{"formula": "polar orthorhombic (Pca21) Hf0.5Zr0.5O2 with Sc on 6.25% of the cation sites and compensating vacancies on 1.56% of the O sites", "case": "(111) film at +3% biaxial strain, one quasi-random Hf15Zr15Sc2O63 cell", "xc": "r2SCAN+rVV10", "average QTAIM atomic charge of Sc [e]": 2.12, "average QTAIM atomic charge of Hf [e]": 2.73, "average QTAIM atomic charge of Zr [e]": 2.69, "average QTAIM atomic charge of O [e]": -1.36}